According to HSE06 hybrid DFT, LaRuGe3 (I4mm) has a volume of 19.7 Å³ per atom.
According to B3LYP, Rb2MgCl4 (I4/mmm) has a computed smallest direct gap of 6.765 eV.
At the HSE06 hybrid DFT level, WPt2 (Immm) (at 4 GPa) shows a density of states within about 0.2 eV of the Fermi level of 0.428 states/eV per atom and a mean Fermi velocity of 6.903 10⁵ m/s.
According to HISS, In4SSeTe4 (Pm) has a computed band gap of 0.34 eV.
At the HSE06 hybrid DFT level, Mn2As2O7 (C2/m) (remark: not the ground state) shows a magnetic moment of 0.91 μB per atom.
According to DFT (PBEsol), MgCd2SeSTe (Cm) has a computed band gap of 0.97 eV.
At the optPBE-vdW level, InGaSb2P4 (Amm2) shows a density of states within about 0.4 eV of the Fermi level of 0.290 states/eV per atom.
At the r2SCAN meta-GGA level, Mg2Pb3S5 (R-3m) (uniaxial [1-100] strain of -2%) shows a mean transverse strain of 0.610 %.
At the r2SCAN+D3(BJ) level, Li2TlP (Fm-3m) shows a computed band gap of 0.00 eV.
At the DFT-LDA level, CdSc3O (Pm-3m) shows a density of states within about 0.2 eV of the Fermi level of 0.458 states/eV per atom.
At the vdW-DF3-opt2 level, MgSn2Bi2 (Cmc2_1) (same cell size and shape as MgSn2Sb2) shows a density of states within about 0.2 eV of the Fermi level of 0.350 states/eV per atom.
According to DFT (PBEsol), CdSnAsSb (R3m) (uniaxial [0001] strain of +3%) has a lowest optical phonon at the zone centre (negative if imaginary) of 37.74 cm⁻¹.